DFT results

crystal & symmetry & case & functional & relative energy taking the Pm atomic ordering with 38% unlike-species pairs as zero [meV per atom] \\
\hline
Ga$_3$AlN$_4$ & #6 & Pm chemical order, 33% hetero-pairs & PBE+D3(BJ) & 0.380 \\